orthorhombic TiGeO4(100) surface (Imm2, no. 44), 3.7 Å film by PBEsol → calculated band gap 3.8 eV
monoclinic ordered Sn0.1Si0.4Ge0.5 (Cm, no. 8), bismuth dopant on a silicon site (site 4 of 4), 1 in 12 by PBEsol → substitution energy 1.1 eV